LDA gives AlCu4Sc5 in P4/mmm a DOS within ~0.2 eV of E_F of 0.714 states/eV per atom.
SOGGA predicts that a (110) thin film of Mo2Ti (about 11 Å thick, with Nb for the outermost Ti) (remark: doubtful) has a DOS within ~0.2 eV of E_F of 0.780 states/eV per atom.
r²SCAN predicts that the (100) surface of Ag2CuSe4Sn in I-42m (14.2 Å film) has a DOS within ~0.2 eV of E_F of 0.499 states/eV per atom.
r²SCAN gives the (11-20) surface of LaTiNi2Ge2 in P-3m1 (6.1 Å film) a DOS within ~0.2 eV of E_F of 1.016 states/eV per atom.
GGA-PBEsol predicts that the (10-10) surface of AlFe3Sc2 in P63/mmc (4.3 Å film) has a DOS within ~0.2 eV of E_F of 0.986 states/eV per atom, a near-E_F spin polarization of -30.65 % and a maximum local spin moment of 2.280 μ_B.
LDA gives the (100) surface of FeNi in P4/nmm (7.3 Å film) a DOS within ~0.2 eV of E_F of 1.317 states/eV per atom, a near-E_F spin polarization of -47.37 % and a maximum local spin moment of 2.727 μ_B.
GGA-PBEsol predicts that the (11-20) surface of Al3Rh in P63/mmc (4.3 Å film) (remark: doubtful) has a DOS within ~0.2 eV of E_F of 0.370 states/eV per atom.
GGA-PBEsol gives the (11-20) surface of LaPdCuGa in R3m (8.7 Å film) a DOS within ~0.2 eV of E_F of 0.728 states/eV per atom.
r²SCAN predicts that the (110) surface of GeIrMgRu in F-43m (4.3 Å film) has a DOS within ~0.2 eV of E_F of 1.355 states/eV per atom.
HSE predicts that the (11-20) surface of Ga2In2PSb3 in R-3m (7.9 Å film) (remark: doubtful) has a DOS within ~0.2 eV of E_F of 0.239 states/eV per atom.
LDA gives the (110) surface of TiZnZr4 in P4/mmm (4.4 Å film) a DOS within ~0.2 eV of E_F of 1.357 states/eV per atom.
GGA-PBEsol predicts that the (11-20) surface of RuPt in R-3m (6.8 Å film) has a DOS within ~0.2 eV of E_F of 1.622 states/eV per atom.